a-HfO2 functionalized with OH at 6.7 groups/nm², surface Hf atom (bonded to 6 O, and to N of the adsorbate; 3.2 Å below the adsorbate-free surface's top heavy atom) beside intact adsorbed tBuNH2, areal coverage of 0.84 per square nanometer / HSE06 ΔSCF on r²SCAN+rVV10 geometries (remark: its lab check passed, but had no case like this; one small patch, and a learned potential made the glass; its calibration, in a metal, may not carry over; less sure for a transition metal in a compound) / core-level Hf 4f7/2 binding energy (from the vacuum level of the adsorbate-free surface, calibrated to one measured line): 20.72 eV